DFT results

## orthorhombic Cu2F3 (Imm2)
r2SCAN+U results
saturation magnetic polarisation Js: 0.19 T
spin polarisation P(EF): -100 %

## tetragonal VNi7Sb2As2 (I4/mmm)
r²SCAN results
saturation magnetic polarisation Js: 0.052 T
spin polarisation P(EF): 27 %

## RhPd6Cu (P4/mmm)
r²SCAN results
saturation magnetic polarisation Js: 0.34 T
spin polarisation P(EF): -54 %

## CaNiRuO6 (C2)
r2SCAN+U results
saturation magnetic polarisation Js: 0.22 T
spin polarisation P(EF): 100 %

## monoclinic RbMgFe2Cl8 (C2/m)
r2SCAN+U+rVV10 results
saturation magnetic polarisation Js: 0.32 T
spin polarisation P(EF): -100 %

## monoclinic K2Ni2NpSe4 (C2/m)
r²SCAN results
saturation magnetic polarisation Js: 0.052 T
spin polarisation P(EF): 100 %

## monoclinic Tl2BaFe3F12 (C2/m)
r2SCAN+U results
saturation magnetic polarisation Js: 0.16 T

## orthorhombic AgNpTiS4 (Imma)
r²SCAN results
saturation magnetic polarisation Js: 0.30 T
spin polarisation P(EF): 99 %

## Zr6IrSn (Pm-3)
r²SCAN results
saturation magnetic polarisation Js: 0.032 T
spin polarisation P(EF): -5 %

## orthorhombic Ca3LaGe2 (Pmc21)
r²SCAN results
saturation magnetic polarisation Js: 0.066 T
spin polarisation P(EF): 82 %

## Ce2UN4 (Pbam)
r²SCAN results
saturation magnetic polarisation Js: 0.22 T
spin polarisation P(EF): 100 %

## CsPuBr2Cl6 (P-1)
r2SCAN+rVV10 results
saturation magnetic polarisation Js: 0.11 T

## hexagonal Ce2Ni12As7 (P-6)
r²SCAN results
saturation magnetic polarisation Js: 0.073 T
spin polarisation P(EF): 15 %

## Rb3YbV2O8 (P-3m1)
r²SCAN results
saturation magnetic polarisation Js: 0.048 T

## tetragonal BaMnRuAs2 (I-4m2)
r²SCAN results
saturation magnetic polarisation Js: 0.28 T
spin polarisation P(EF): 7 %

## triclinic Ba7Ag(BO3)6 (P-1)
r²SCAN results
saturation magnetic polarisation Js: 0.024 T